Computed values

(11-20)-oriented WC-type TaC surface, d_slab = 9.1 Å / DFT (PBEsol) / avg. NN distance r_NN 2.160 angstrom / geometric slab thickness excluding atomic radii 7.325 angstrom / separation of the closest pair of atoms 2.032 angstrom